Calculations on a C atom (in C4H4S; bonded to H and C, and to 3 Co of the surface) of reacted thiophene (rearranged) on bare Co(0001) (coverage 1.19 per nm²) with PBEsol ΔSCF on r2SCAN+rVV10 geometries (remark: its lab check passed, but had no case like this; other products may be lower) yield a C 1s core-electron binding energy (CEBE) from EF on a scale anchored to one measured line of 283.95 eV.